{"formula": "LiSr3SbO6", "sg": "R-3c", "xc": "PBEsol", "⟨ε∞⟩": 3.708, "isotropically averaged refractive index n(λ → ∞)": 1.926, "birefringence n∥ − n⊥ relative to the optic axis": -0.024}
{"formula": "Sc3In2GaN6", "sg": "R3", "xc": "PBE", "⟨ε∞⟩": 6.894, "isotropically averaged refractive index n(λ → ∞)": 2.626}
{"formula": "ordered Zn0.5Cd0.5Te", "sg": "Pm", "xc": "PBEsol", "remark": "doubtful", "⟨ε∞⟩": 9.403, "isotropically averaged refractive index n(λ → ∞)": 3.066}
{"formula": "GeSe2", "sg": "Ibam", "xc": "PBE+D3(BJ)", "remark": "doubtful", "⟨ε∞⟩": 7.111, "isotropically averaged refractive index n(λ → ∞)": 2.667, "lab value": "GeSe2 (phase not stated): refractive index = 2.65 (at 589 nm, least principal value)"}
{"formula": "ordered Sc0.25In0.25Al0.5N", "sg": "Pm", "xc": "PBE", "⟨ε∞⟩": 5.915}
{"formula": "lithium magnesium vanadium oxide LiMgVO4", "sg": "Cmcm", "xc": "PBE", "⟨ε∞⟩": 3.566, "isotropically averaged refractive index n(λ → ∞)": 1.888}
{"formula": "WSO6", "sg": "R-3", "xc": "PBE", "⟨ε∞⟩": 6.961, "isotropically averaged refractive index n(λ → ∞)": 2.638}
{"formula": "ordered AlTe0.25S0.25Se0.5", "sg": "P3m1", "xc": "PBE+D3(BJ)", "⟨ε∞⟩": 7.064}
{"formula": "NaLiCoAlO4", "sg": "Cm", "xc": "PBEsol", "remark": "doubtful", "⟨ε∞⟩": 4.945, "isotropically averaged refractive index n(λ → ∞)": 2.224}
{"formula": "SrPbTiSnO6", "sg": "F-43m", "xc": "PBE", "⟨ε∞⟩": 6.028, "isotropically averaged refractive index n(λ → ∞)": 2.455, "birefringence n∥ − n⊥ relative to the optic axis": 0.000}
{"formula": "ordered Sc0.5In0.5N", "sg": "P3m1", "xc": "PBEsol", "⟨ε∞⟩": 6.943}
{"formula": "Mg3SeO6", "sg": "R-3", "xc": "PBEsol", "⟨ε∞⟩": 3.483, "isotropically averaged refractive index n(λ → ∞)": 1.866, "birefringence n∥ − n⊥ relative to the optic axis": -0.027}